Calculated properties

Calculations on P4/mmm MnPt(101) on Pnma LaGaO3(110) with r2SCAN+rVV10 yield a shortest distance across the interface of 1.89 Å and a dipole-induced potential shift at the interface of 0.972 eV. With r2SCAN+rVV10, we obtain for Pm-3m LiTl(111) on P63/mmc Al5C3N(0001) a shortest distance across the interface of 2.16 Å and a dipole-induced potential shift at the interface of 0.152 eV.